r2SCAN+rVV10 run on RbSrBrCl2 (P4/mbm) finished: formation energy = -2.51 eV per atom
r2SCAN+rVV10 run on NaCl-type cadmium monosulfide finished: formation energy = -0.75 eV per atom; vs expt.: CdS (α (hexagonal), P63mc): formation enthalpy -162 kJ/mol (298 K)
r²SCAN run on LaCrC2 (Cc) finished: formation energy = -0.17 eV per atom
GGA-PBE run on CuMnF4 (C2/m) finished: formation energy = -1.96 eV per atom
r²SCAN run on Eu6In2HCl (Fm-3m) finished: formation energy = -0.70 eV per atom
r2SCAN+U run on Fe2(PO4)Cl (Fddd) finished: formation energy = -1.85 eV per atom
r²SCAN run on Ba3Ni4O12 (P-6m2) finished: formation energy = -1.55 eV per atom
GGA-PBE run on SrRu3Ir3As4 (P-6m2) finished: formation energy = -0.34 eV per atom
r²SCAN run on trisodium orthoborate (R-3c) finished: formation energy = -2.06 eV per atom
r²SCAN run on SrMnAs2 (P21/m) finished: formation energy = -0.94 eV per atom
r²SCAN run on SrLaCoFeO6 (R3) finished: formation energy = -2.42 eV per atom
r²SCAN run on MoB2O6 (Pmn21) finished: formation energy = -2.29 eV per atom